copper magnesium tin selenide (space group I-42m)
functional: DFT (r2SCAN)
crystallographic density D<sub>x</sub>: 5.065 g/cm^3
mean nearest-neighbour distance: 2.461 angstrom
lattice parameter along the a axis: 5.799 angstrom
lattice parameter c: 11.42 angstrom
average Mg-site bond length (4 nearest neighbors): 2.585 angstrom
measured: density = 5.188 g/cm³ (tetragonal, directly measured density), a = 5.721, c = 11.435 Å (tetragonal)

magnesium boronitride (space group P4/mmm)
functional: DFT (PBEsol)
calculated VBM–CBM gap: 0.19 eV

Al<sub>3</sub>Ni<sub>5</sub> (space group Cmmm), ε<sub>biax</sub> = +2% in the (010) plane
functional: WC
calculated VBM–CBM gap: 0.00 eV

L10 PdCo
functional: PBEsol+DMFT
remark: not the ground state
calculated VBM–CBM gap: 0.00 eV
measured: Pd0.5Co0.5 (alloy): band gap = 0 eV (metallic, no gap)

AuBe5-type Ni<sub>5</sub>Hf
functional: DFT (LDA)
E<sub>f</sub>: -0.38 eV/atom

GaMn<sub>3</sub>Hf<sub>2</sub> (space group R-3m), ε<sub>biax</sub> = +1% in the (0001) plane
functional: DFT (r2SCAN)
remark: without LO-TO splitting
highest-frequency Γ mode without LO–TO splitting: 347 1/cm

BiAgBaTe<sub>3</sub> (space group P2<sub>1</sub>/m)
functional: DFT (LDA)
remark: doubtful
harmonic average of the effective mass of holes over crystal directions: 0.961 m0

Si<sub>2</sub>C<sub>3</sub> (space group C2/m)
functional: evGW0@r2SCAN
calculated VBM–CBM gap: 1.56 eV

MgSr<sub>5</sub>Se<sub>4</sub>S<sub>2</sub> (space group C2/m)
functional: DFT (PBEsol)
E<sub>f</sub>: -1.94 eV/atom

Hf<sub>3</sub>Si<sub>3</sub>N<sub>8</sub> (space group R-3m)
functional: MACE-MPA-0 (machine-learned potential)
bulk modulus K: 207 GPa

TiSi<sub>3</sub>Ge<sub>4</sub> (space group Pm)
functional: PET-OMat-S (machine-learned potential)
modulus of rigidity (Hill average): 27.51 GPa
VRH Young's modulus: 71.88 GPa
Hill-averaged Poisson ratio: 0.306
aggregate compressional wave velocity V<sub>P</sub>: 4.718 km s⁻¹
speed of sound (shear waves, polycrystal): 2.493 km s⁻¹
Debye temperature from elastic constants: 306.6 K

Ge<sub>2</sub>S<sub>3</sub>Se (space group P-3m1)
functional: r2SCAN+D3(BJ)
mean atomic volume: 20.5 Å3/atom

PdNiCo<sub>4</sub>Y<sub>6</sub> (space group I4/mmm), +1.2% uniaxial strain parallel to [100]
functional: DFT (r2SCAN)
calculated VBM–CBM gap: 0.00 eV

Hg<sub>2</sub>Br<sub>3</sub>I (space group Cm)
functional: r2SCAN+D3(BJ)
calculated VBM–CBM gap: 2.16 eV

Hf<sub>3</sub>Sb (space group Pm-3n)
functional: hybrid DFT (HSE06)
softest optical mode frequency at q = 0 (negative if unstable): 77.82 1/cm

PtRb<sub>2</sub>O<sub>2</sub> (space group Immm)
functional: SevenNet-l3i5 (machine-learned potential)
softest optical mode frequency at q = 0 (negative if unstable): 51.64 1/cm